* α-Ga2O3 (R-3c), V substituting for Ga, 1 in 16: r²SCAN total spin magnetic moment of the cell 2 μB, highest spin moment of any atom 1.626 μB
* c-boron nitride, Co incorporated on the B sublattice, 12.5% Co: r2SCAN+rVV10 total spin magnetic moment of the cell 2 μB, highest spin moment of any atom 1.497 μB
* rhombohedral lithium iron titanium oxide LiFeTi<sub>2</sub>O<sub>6</sub> (R3), neutral Li-on-Ti antisite (6-fold site), 40-atom cell: AM05 (remark: not the ground state; doubtful: the moment doesn't fit the electron count, so bands are partly filled on this k-mesh) total spin magnetic moment of the cell 16.7 μB, highest spin moment of any atom 3.616 μB
* trigonal hafnium zirconium tin sulfide HfZr<sub>2</sub>SnS<sub>8</sub> (P3m1), Br incorporated on the S sublattice (site 1 of 8), 1 in 24: mTASK (remark: doubtful: the moment doesn't fit the electron count, so bands are partly filled on this k-mesh) total spin magnetic moment of the cell 0.624 μB, highest spin moment of any atom 0.076 μB